Computed values

Calculations on Ti diffusion along the Σ13 (31-40)[0001] symmetric tilt grain boundary in hcp Ru with GGA-PBEsol (remark: the same calculation in r2SCAN missed its lab check) yield a Ti_Ru–V_Ru pair migration barrier along [0001] of 1.80 eV, a Ti_Ru–V_Ru pair migration barrier along [5-720] of 1.88 eV and an E_m^[0001] (Ti interstitial/interstitialcy) of 1.16 eV.